Simulation summary

ordered Hg₀.₅Zn₀.₅Se₀.₅Te₀.₅ (R3m, #160), -3% biaxial strain in the (10-10) plane, other dimensions held
functional: PBEsol
remark: without LO-TO splitting
top zone-centre optical mode: 196 cm^-1

ordered MoS₀.₅Se₁.₅, atomically thin sheet
functional: PBE0@PBE
calculated smallest direct gap: 2.588 eV

Al4PN3 (P-43m)
functional: PET-OMAD-S (machine-learned potential)
empirical Vickers hardness estimate: 10.85 GPa
aggregate compressional wave velocity VP: 9.241 km s⁻¹
isotropic aggregate VS: 4.920 km s⁻¹
elastic-constant Debye temperature TD: 702.3 K

Al₂AsBi (P-4m2, #115)
functional: PBEsol
lowest Γ-point phonon frequency excluding acoustic modes (imaginary reported as negative): 53.37 cm^-1

ordered Al₀.₂Ga₀.₈As (I-4, #82)
functional: PBEsol
effective mass of electrons: 0.04 m0

TiZrHfSe₆, atomically thin sheet, -2.4% biaxial strain in its plane
functional: PBEsol
electronic density of states near the Fermi level (within about 0.2 eV): 0.205 states/eV per atom
E_strained − E_unstrained: 11.72 meV atom⁻¹
average in-plane stress (tensile positive): -2.096 N/m

Zn₃SeTe₂ (I-4m2, #119), -1.2% uniaxial strain along [001]
functional: SevenNet-l3i5 (machine-learned potential)
cell volume per atom: 27.4 Å^3/atom

IrCu (P-6m2)
functional: MACE-MPA-0 (machine-learned potential)
remark: without LO-TO splitting
top zone-centre optical mode: 215 cm^-1

CdZn3S4 (P3m1)
functional: PBEsol
arithmetic mean of the Voigt and Reuss shear moduli: 28.07 GPa
E_VRH: 74.59 GPa
C11: 109.2 GPa
C12: 54.73 GPa
C13: 46.90 GPa

AlGa₂N₃ (Cm, #8), -4.5% biaxial strain in the (100) plane, other dimensions held
functional: PBE
effective mass of electrons: 0.25 m0

K2Zn2Cr2O7 (Pnn2)
functional: r2SCAN
magnetic moment per atom: 0.31 μB per atom

BSb (F-43m)
functional: r2SCAN
calculated smallest direct gap: 2.851 eV

SnAl₆ZnN₈ (Pm, #6)
functional: SevenNet-l3i5 (machine-learned potential)
remark: without LO-TO splitting
top zone-centre optical mode: 754 cm^-1

Ti₃WO₈ (C2/m, #12)
functional: PBE
shortest Ti nearest-neighbour distance: 1.966 Å
longest Ti–neighbour distance in the first coordination sphere: 2.028 Å

In₄O₄SeS (P-6m2, #187), -1% biaxial strain in the (0001) plane
functional: r2SCAN
relative change in the (0001) interplanar spacing: 0.948 %

Tl5CrO4 (Pmmn)
functional: PBE+U
ΔEf: -1.07 eV/atom

In₂ZnSe₄ (I-4, #82), +2.25% biaxial strain in the (001) plane, other dimensions held
functional: r2SCAN
low-frequency dielectric constant: 10.2

CdBe3SSe3 (R3m)
functional: PET-OMAD-S (machine-learned potential)
lowest Γ-point phonon frequency excluding acoustic modes (imaginary reported as negative): 81.38 cm^-1

B1 InN
functional: LAK
K0: 168 GPa
measured: bulk modulus 170 GPa (rocksalt)

NiPt₃Ge₂Si₂ (Pm, #6), +3% biaxial strain in the (001) plane, other dimensions held
functional: PBEsol
calculated band gap: 0.00 eV

Co₅Ru (P2/m, #10), +0.5% uniaxial strain along [010]
functional: PBE
electronic density of states near the Fermi level (within about 0.2 eV): 1.413 states/eV per atom
DOS spin polarization near EF: -44.07 %
max. atomic spin moment ms: 1.742 Bohr magnetons
E_strained − E_unstrained: 0.245 meV atom⁻¹
σ_uniaxial (tensile > 0): 1.332 GPa

Ta₄Ge₃C (P-43m, #215)
functional: LDA
remark: without LO-TO splitting
top zone-centre optical mode: 600 cm^-1

ordered Ge₀.₂₅Si₀.₇₅ (R3m, #160), +1.5% biaxial strain in the (0001) plane
functional: GFN1-xTB (tight binding)
lowest Γ-point phonon frequency excluding acoustic modes (imaginary reported as negative): 79.59 cm^-1

AlSc₂YN₄ (P2/m, #10)
functional: r²SCAN+rVV10
cell volume per atom: 11.6 Å^3/atom